- elementary step Rh(acac)(CO)$_{2}$* → Rh(CH$_{3}$C(O)CHC(CH$_{2}$)O)(CO)$_{2}$* + H* on O-precovered Rh(211) (7.9 O/nm²), 1.78 nm² cell, acac: acetylacetonate: RPBE//rev-vdW-DF2 (remark: the layer rearranges into a higher form than its reference, and a lower one may exist) energy of the transition state relative to the gas-phase reactant 2.04 eV
- the reaction HI* → H* + I* on Mo(321) precovered with 6.3 I per nm², 1.11 nm² cell: rev-vdW-DF2 (remark: this method missed its lab check on clean surfaces' barriers; any barrier to entering the layer is left out) energy of the transition state relative to the gas-phase reactant -0.42 eV
- CH$_{3}$CH(CH$_{3}$)OH* dissociating to CH$_{3}$CH(CH$_{3}$)O* + H* on Ru(0001) at 1.9 chd/nm², 1.59 nm² cell, chd: 1,3-cyclohexadiene: rev-vdW-DF2 (remark: this method missed its lab check on clean surfaces' barriers; any barrier to entering the layer is left out) energy of the transition state relative to the gas-phase reactant -0.29 eV
- reaction Ir(Me-amd)(CO)2* → Ir(Me-amd)(CO)* + CO* on Ir(111) precovered with 11.2 Al per nm², 1.61 nm² cell, Me-amd: N,N'-dimethylacetamidinate: optB88-vdW//rev-vdW-DF2 (remark: the same calculation in rev-vdW-DF2 missed its lab check on clean surfaces' barriers; the barrier may be far too high, as the path may not begin at the reactant's lowest pose; the surface itself rearranges; the search may have missed a lower arrangement of the layer) energy of the transition state relative to the gas-phase reactant -2.52 eV